Computed values

DSH run on Ag3Rb2CsAs2 in No. 166 finished: computed bandgap energy = 2.27 eV
GGA-PBEsol run on SnBa4S5 in No. 87 finished: hole effective mass (harmonic mean over directions) = 0.552 m_e, median ħω of optical transitions = 4.352 eV
rev-vdW-DF2 run on TaHf3Se4Te4 in No. 8, two-dimensional (2D) nanosheet, number of layers: 1 finished: workfunction = 4.90 eV
GGA-PBEsol run on FeCo6Ge in P-6m2, Ga substituting for Co (site 1 of 2), 1 in 18 finished: substitution energy E_sub = -0.34 eV
HISS run on KCd2F5 in Immm, (100) surface, 7.0 Å film finished: computed lowest direct band-gap energy E_dir = 6.414 eV
optB88-vdW run on ZrCu5 in P6/mmm, Ta substituting for Zr, 1 in 6 (remark: doubtful: it includes the strain energy of another functional's geometry) finished: substitution energy E_sub = 1.79 eV
HISS run on ordered Mg0.5Hg0.5S (010) surface in No. 8, t_film = 5.7 Å finished: computed bandgap energy = 3.58 eV
GGA-PBEsol run on MnNaCs2H6 in No. 164 finished: lowest zone-centre optic mode frequency (negative when imaginary) = 46.42 cm⁻¹
r²SCAN run on Al3NiCo2 (101) surface in No. 123, t_film = 10.7 Å finished: workfunction = 4.07 eV
HISS run on ZnRu2Cr (110) surface in No. 123, t_film = 8.1 Å finished: computed bandgap energy = 0.00 eV
PET-OMat-S (machine-learned potential) run on MnPdCu4 in F-43m, neutral Cu vacancy, 24-atom cell, from the pure elements finished: energy of formation = 0.71 eV
r²SCAN run on Ga2Ir2ScMg in No. 164 finished: enthalpy of formation = -0.68 eV/atom
rVV10 run on Sn4NbS6Se4 in No. 156, P at the Se position (site 3 of 4), site fraction 1/12 finished: average DOS within approximately ±0.4 eV of the Fermi level = 0.321 states/eV per atom
GGA-PBEsol run on Rh8Ir in No. 139, neutral Ir antisite on the Rh site (next to 2 Ir and 10 Rh), 27-atom simulation cell finished: average DOS within approximately ±0.4 eV of the Fermi level = 1.254 states/eV per atom
PET-MAD-S 1.6 (machine-learned potential) run on AlGaNAs in No. 31 finished: shear modulus (VRH average) = 65.30 GPa, Young's modulus (Voigt–Reuss–Hill average) = 165.0 GPa, isotropic Poisson ratio (VRH) = 0.263, empirically estimated Vickers hardness = 9.861 GPa, polycrystalline longitudinal sound velocity = 6.397 km/s, polycrystalline shear wave velocity = 3.627 km/s
HSE06 run on BiNiAu in No. 216, neutral vacancy on the Bi sublattice, 24 atoms per supercell, pure elements as reference (remark: doubtful: it includes the strain energy of another functional's geometry) finished: energy of formation = 2.61 eV